Calculated properties

With r²SCAN, we obtain for Ni2Y2I (No. 194) (remark: the magnetic order is undecided) a net magnetic moment μ of 0.03 μ_B/atom.